a free-standing ZrO2 slab (parent phase: monoclinic P21/c, orientation: (-111), cation layers: 6) (bare, 1 Al_Zr and 1 F_O per surface cell of 44 Å², dopants in the cation layer just below the surface) was studied in r2SCAN+rVV10 (remark: not checked against measurements), where its shortest distance from Al to F equals 2.32 Å and its mean change in the bond vectors far from the dopants equals 0.02 Å.